First-principles data

According to r2SCAN on r2SCAN+rVV10 geometries, a surface Ir atom (bonded to 9 Ir, and to Al of the adsorbate; level with the adsorbate-free surface's top heavy atom) beside intact adsorbed AlMe2(OiPr) on bare Ir(111) (coverage 0.98 per nm²) (remark: partly dissociated, with a bond stretched by over 18%) has a Bader charge of Ir (ground state) of -0.54 e and a Bader charge of Ir (with the core hole, counting its charge) of -0.64 e.